Computed values

| formula | space group | functional | θD from the mean sound velocity [K] |
|---|---|---|---|
| TaV2C2 | Immm, no. 71 | HSE | 571.5 |